Computed values

Within GGA-PBEsol, Na4LiI5 [Immm] is found to have an incompressibility of 18 GPa.

Within MACE-MPA-0+D3(BJ) (machine-learned potential), LiThNSe [R-3m] is found to have an incompressibility of 91 GPa.

Within GGA-PBEsol, YLaSi2 [Pmc21] is found to have an incompressibility of 84 GPa.

Within HSE, LaTiO [P4/nmm] is found to have an incompressibility of 106 GPa.

Within GGA-PBEsol, MgNaAgSnS4 [I-4] is found to have an incompressibility of 47 GPa.

Within DFT-LDA, Ca2OS [R-3m] is found to have an incompressibility of 88 GPa.

Ca2Ni3P4 [P-4m2] was studied in PET-OMat-S (machine-learned potential), where its incompressibility equals 106 GPa.

MgZr2O5 [Cmcm] was studied in GGA-PBEsol, where its incompressibility equals 151 GPa.